DFT results

SrCaZnAs2 (Cmc21, #36), Si_As (6-fold site), 1/12 substitution / r2SCAN / calculated widest DOS gap near the Fermi level EF 0.865 eV / calculated electronic gap between occupied and empty levels 0.000 eV